BaSrB4C4 (I422), temperature: 300; Boltzmann equation in PET-OMAD (on a structure that the potential relaxed and DFT didn't); mean lattice thermal conductivity at 300 K by the Boltzmann equation in a learned potential: 23.00 W/(m K); lattice thermal conductivity in its best direction at 300 K by the Boltzmann equation in a learned potential: 30.50 W/(m K); lattice thermal conductivity in its worst direction at 300 K by the Boltzmann equation in a learned potential: 8.00 W/(m K); ratio of the best direction's lattice thermal conductivity to the worst's at 300 K by the Boltzmann equation in a learned potential: 3.81; mean lattice thermal conductivity with one isotope of each element at 300 K by the Boltzmann equation in a learned potential: 25.40 W/(m K); mean width of the phonons, as a share of their frequency, at 300 K by the Boltzmann equation in a learned potential: 0.9 %
Be₂ThTe₄ (Cccm), temperature: 300, grain: 50; Boltzmann equation in PET-MAD, on a structure that the potential relaxed and DFT didn't; mean lattice thermal conductivity at 300 K by the Boltzmann equation in a learned potential: 3.73 W/(m K); lattice thermal conductivity in its best direction at 300 K by the Boltzmann equation in a learned potential: 3.89 W/(m K); lattice thermal conductivity in its worst direction at 300 K by the Boltzmann equation in a learned potential: 3.62 W/(m K); ratio of the best direction's lattice thermal conductivity to the worst's at 300 K by the Boltzmann equation in a learned potential: 1.07; mean lattice thermal conductivity with one isotope of each element at 300 K by the Boltzmann equation in a learned potential: 3.80 W/(m K); mean width of the phonons, as a share of their frequency, at 300 K by the Boltzmann equation in a learned potential: 0.9 %
AuRhO₂ (R3̄m), temperature: 300; Boltzmann equation in PET-MAD (on a structure that the potential relaxed and DFT didn't); mean lattice thermal conductivity at 300 K by the Boltzmann equation in a learned potential: 77.60 W/(m K); lattice thermal conductivity in its best direction at 300 K by the Boltzmann equation in a learned potential: 78.80 W/(m K); lattice thermal conductivity in its worst direction at 300 K by the Boltzmann equation in a learned potential: 75.2 W/(m K); ratio of the best direction's lattice thermal conductivity to the worst's at 300 K by the Boltzmann equation in a learned potential: 1.05; mean lattice thermal conductivity with one isotope of each element at 300 K by the Boltzmann equation in a learned potential: 77.60 W/(m K); mean width of the phonons, as a share of their frequency, at 300 K by the Boltzmann equation in a learned potential: 0.4 %
CaI2 (P-3m1), temperature: 300; Boltzmann equation in PET-MAD, on a structure that the potential relaxed and DFT didn't; mean lattice thermal conductivity at 300 K by the Boltzmann equation in a learned potential: 0.78 W/(m K); lattice thermal conductivity in its best direction at 300 K by the Boltzmann equation in a learned potential: 0.88 W/(m K); lattice thermal conductivity in its worst direction at 300 K by the Boltzmann equation in a learned potential: 0.59 W/(m K); ratio of the best direction's lattice thermal conductivity to the worst's at 300 K by the Boltzmann equation in a learned potential: 1.48; mean lattice thermal conductivity with one isotope of each element at 300 K by the Boltzmann equation in a learned potential: 0.79 W/(m K); mean width of the phonons, as a share of their frequency, at 300 K by the Boltzmann equation in a learned potential: 2.7 %